Calculated properties

Co$_2$CuAl (#225) | r²SCAN | lowest optical phonon at the zone centre (negative if imaginary) 205.3 cm⁻¹
TiGeSi$_2$O$_8$ (#71), +1.6% equibiaxial strain in (001) | r²SCAN (remark: without LO-TO splitting) | highest zone-center phonon 892 cm⁻¹